Calculated properties

At the r²SCAN+D3(BJ) level, monoclinic CBr₄ [C2/c] (external pressure of 4 GPa) shows a directionally averaged hole effective mass (harmonic mean) of 3.411 m₀.
At the vdW-DF-cx level, the cesium lithium zirconium fluoride CsLiZrF₆ [P312] (+3% equibiaxial strain in (0001)) (remark: doubtful) shows a directionally averaged hole effective mass (harmonic mean) of 3.056 m₀.
At the vdW-DF-cx level, ordered Hg₀.₂Zn₀.₈S₀.₆Se₀.₄ [Imm2] shows a directionally averaged hole effective mass (harmonic mean) of 0.268 m₀.
According to DFT-LDA, the magnesium nickel oxide Mg₂NiO₄ [Cmmm] (cell parameters taken from Mg₂PdO₄) has a directionally averaged hole effective mass (harmonic mean) of 3.222 m₀.
At the r²SCAN level, the rubidium silver lutetium fluoride Rb₂AgLuF₆ [Fm3̄m] (remark: doubtful) shows a directionally averaged hole effective mass (harmonic mean) of 2.280 m₀.
According to r²SCAN, KYCl2Br2 [R3m] has a directionally averaged hole effective mass (harmonic mean) of 1.180 m₀.
At the r²SCAN+D3(BJ) level, C₁₀H₆Cl₂N₂S₂ [P1̄] (external pressure of 4 GPa) shows a directionally averaged hole effective mass (harmonic mean) of 3.217 m₀.
At the r²SCAN level, TiSi₂O₆ [C2] (+1.2% axial strain in the [010] direction) shows a directionally averaged hole effective mass (harmonic mean) of 2.791 m₀.
According to AM05, Cd2ZnSSe2 [Cmc21] has a directionally averaged hole effective mass (harmonic mean) of 0.278 m₀.
At the GAM level, the cesium manganese iodide CsMnI₃ [Pm3̄m] (remark: doubtful) shows a directionally averaged hole effective mass (harmonic mean) of 0.826 m₀.
According to GGA-PBEsol, ordered Rb₀.₅Na₀.₅PbSb₀.₂₅As₀.₇₅ [Cm] (+1% equibiaxial strain in (001)) (remark: doubtful: the gap is so narrow that the bands may be inverted) has a directionally averaged hole effective mass (harmonic mean) of 0.411 m₀.
According to r²SCAN+D3(BJ), CH₇F₅N₆O₂S [P1̄] (external pressure of 2 GPa) (remark: doubtful) has a directionally averaged hole effective mass (harmonic mean) of 8.046 m₀.